Within r²SCAN+rVV10//rev-vdW-DF2, the reaction SiH3N(CH3)2* → SiH2N(CH3)2* + H* on Si-terminated PtSi(011) (axes b < a < c) precovered with 3.8 PF3 per nm² (1.58 nm² cell) (remark: the same calculation in rev-vdW-DF2 missed its lab check on clean surfaces' barriers; counts from the reactant's rearranged layer; any barrier to entering the layer is left out) is found to have an Ea,app (from the gas-phase reactant) of -0.84 eV.
Within rev-vdW-DF2, the reaction SiH3N(CH3)2* → N(CH3)2* + SiH3* on Si-terminated MnP-type RhSi(011) (axes b < a < c) precovered with 20.2 Rh per nm² (1.58 nm² cell) (remark: this method missed its lab check on clean surfaces' barriers; the path may rise further; only an estimate, as no saddle converged; a reactant or product has no intact minimum; further bonds break past the saddle) is found to have an Ea,app (from the gas-phase reactant) of -0.52 eV.
Within RPBE//rev-vdW-DF2, the reaction Ru(cymene)(chd)* → Ru(cymene)* + chd* on Ru(10-15) precovered with 0.6 cymene per nm² (1.69 nm² cell, chd: 1,3-cyclohexadiene, cymene: p-cymene) (remark: the barrier may be far too high, as the path may not begin at the reactant's lowest pose; the layer rearranges into a higher form than its reference, and a lower one may exist; close to its periodic image, so may depend on the cell's size; the search may have missed a lower arrangement of the layer) is found to have an Ea,app (from the gas-phase reactant) of 0.13 eV and a transition-state destabilization relative to the clean surface, both energies referenced to the gas (positive = less stable) of 1.96 eV.
Within RPBE//rev-vdW-DF2, HCOOH* dissociation into CHOH* + O* on the Mo(321) surface at an acac coverage of 1.8 nm⁻² (1.67 nm² cell, acac: acetylacetonate) (remark: the layer has a lower arrangement that the search missed; any barrier to entering the layer is left out) is found to have an Ea,app (from the gas-phase reactant) of 0.12 eV.
Within RPBE//rev-vdW-DF2, the reaction Co(Me-amd)2* → Co(CH3NC(CH3)NCH2)(Me-amd)* + H* on Co/Si-terminated CoSi(100) precovered with 3.8 I per nm² (1.56 nm² cell, Me-amd: N,N'-dimethylacetamidinate) (remark: the barrier may be far too high, as the path may not begin at the reactant's lowest pose; the search may have missed a lower arrangement of the layer; any barrier to entering the layer is left out) is found to have an Ea,app (from the gas-phase reactant) of 0.92 eV.
the reaction AlH2(hfac)* → AlH(hfac)* + H* on Cu(111) (hfac: hexafluoroacetylacetonate) was studied in r²SCAN+rVV10//rev-vdW-DF2 (remark: the same calculation in rev-vdW-DF2 missed its lab check; the saddle is mainly another motion than the bond's breaking), where its Ea,app (from the gas-phase reactant) equals -1.88 eV.
Within optB88-vdW//rev-vdW-DF2, the reaction Ti(CH3)2Cp2* → Ti(CH3)2(Cp)* + (Cp)* on Si-terminated C54-TiSi2(111) precovered with 13.2 H per nm² (slab area 1.82 × 10⁻¹⁴ cm² per cell) (remark: the same calculation in rev-vdW-DF2 missed its lab check on clean surfaces' barriers; the layer has a lower arrangement that the search missed; the surface itself rearranges; counts from the reactant's rearranged layer; the top may be too high, as its layer is in a higher form than the reactant's; the search may have missed a lower arrangement of the layer; may include a further rebuilding of the surface; a lower path may have been missed) is found to have an Ea,app (from the gas-phase reactant) of 1.09 eV.
the reaction Rh(cod)(Cp)* → Rh(Cp)* + cod* on Rh(211) precovered with 7.9 O per nm² (1.78 nm² cell, cod: 1,5-cyclooctadiene) was studied in rev-vdW-DF2 (remark: this method missed its lab check on clean surfaces' barriers; DFT didn't follow the whole path), where its Ea,app (from the gas-phase reactant) equals -0.02 eV.
Within optB88-vdW//rev-vdW-DF2, *MoCl₄ → *MoCl₃ + *Cl on Mo₅Si₃(110) (Si-terminated) (remark: the same calculation in rev-vdW-DF2 missed its lab check; the path may not begin at the reactant's pose; it probably has a faster way to split) is found to have an Ea,app (from the gas-phase reactant) of -3.47 eV.
the dissociation of adsorbed SiHCl₃ into adsorbed SiHCl₂ and adsorbed Cl on the Si-terminated (101̄2) surface of TaSi₂ precovered with 7.9 Cl per nm² (slab area 1.53 × 10⁻¹⁴ cm² per cell) was studied in rev-vdW-DF2 (remark: this method missed its lab check on clean surfaces' barriers; the layer has a lower arrangement that the search missed; the surface itself rearranges; counts from the reactant's rearranged layer; the top may be too high, as its layer is in a higher form than the reactant's; may include a further rebuilding of the surface), where its Ea,app (from the gas-phase reactant) equals 1.53 eV.
the dissociation of adsorbed Si₂H₆ into adsorbed SiH₃SiH₂ and H on the F-covered, Si-terminated Mo₃Si(110) surface (17.7 F nm⁻²) (slab area 1.35 × 10⁻¹⁴ cm² per cell) was studied in RPBE//rev-vdW-DF2 (remark: the surface itself rearranges; the layer rearranges into a higher form than its reference, and a lower one may exist), where its Ea,app (from the gas-phase reactant) equals 3.49 eV.
the reaction NiCp(NO)* → Ni(cyclo[CCHCHCHCH])(NO)* + H* on Al-terminated NiAl(100) was studied in r²SCAN+rVV10//rev-vdW-DF2 (remark: the same calculation in rev-vdW-DF2 missed its lab check; it probably has a faster way to split), where its Ea,app (from the gas-phase reactant) equals -2.74 eV.
Within RPBE//rev-vdW-DF2, the Si₃H₈* → SiH₃SiHSiH₃* + H* step on CsCl-type RuSi(110) with Ru/Si termination and a PF₃ precoverage of 3.1 nm⁻² (slab area 0.97 × 10⁻¹⁴ cm² per cell) is found to have an Ea,app (from the gas-phase reactant) of 0.18 eV and a transition-state destabilization relative to the clean surface, both energies referenced to the gas (positive = less stable) of 1.83 eV.
the reaction SiH₃Cl* → SiH₂Cl* + H* on Si-terminated IrSi(011) (axes b < a < c) precovered with 19.1 Ir per nm² (slab area 1.57 × 10⁻¹⁴ cm² per cell) was studied in RPBE//rev-vdW-DF2 (remark: the saddle is mainly another motion than the bond's breaking), where its Ea,app (from the gas-phase reactant) equals 0.23 eV.
Within RPBE//rev-vdW-DF2, the reaction Ni(CH2CHCH2)(Cp)* → Ni(cyclo[CCHCHCHCH])(CH2CHCH2)* + H* on Si-terminated NiSi2(111) precovered with 5.2 CH3 per nm² (slab area 1.15 × 10⁻¹⁴ cm² per cell) (remark: only an estimate, as no saddle converged) is found to have an Ea,app (from the gas-phase reactant) of 2.36 eV and a transition-state destabilization relative to the clean surface, both energies referenced to the gas (positive = less stable) of 1.63 eV.
Within optB88-vdW//rev-vdW-DF2, the surface reaction MoCl₄* → MoCl₃* + Cl* on silicon-terminated tetragonal MoSi₂(112) precovered with 6.5 CH₃/nm² (slab area 1.24 × 10⁻¹⁴ cm² per cell) (remark: the same calculation in rev-vdW-DF2 missed its lab check on clean surfaces' barriers; the layer has a lower arrangement that the search missed; the surface itself rearranges; the layer rearranges into a higher form than its reference, and a lower one may exist; may include a further rebuilding of the surface) is found to have an Ea,app (from the gas-phase reactant) of -0.59 eV and a transition-state destabilization relative to the clean surface, both energies referenced to the gas (positive = less stable) of 2.06 eV.